Computed values

[HSE06] CaCo2Ge2 [I4/mmm], on the lattice of CaCo2Sn2 (remark: doubtful: the cell isn't fully relaxed): calculated electronic band gap = 0.00 eV
[HSE06+D3] C28H26Sn2 [P-1]: calculated electronic band gap = 1.55 eV
[HSE06] HfZr2Pt4Bi4 [Fmm2]: calculated electronic band gap = 0.51 eV
[r2SCAN+D3(BJ)] Ga1 In1 Se1 Te1 [R3m, rhombohedral]: calculated electronic band gap = 0.37 eV
[DSH] magnesium aluminate spinel, uniaxial [111] strain of +1.5%, laterally clamped: calculated electronic band gap = 8.81 eV
[PBEsol+D3(BJ)] Cd1 Cs4 H2 Sb2 Zn1 [Pm, monoclinic], uniaxial [001] strain of +1%, laterally clamped: calculated electronic band gap = 1.32 eV
[vdW-DF-C09] Pt5Cu7 [Cm], -3% biaxial strain in the (001) plane: calculated electronic band gap = 0.00 eV
[WC] Br3 K1 Yb1 [Pm-3m, cubic] (remark: doubtful: the gap is so narrow that the bands may be crossed or inverted): calculated electronic band gap = 0.14 eV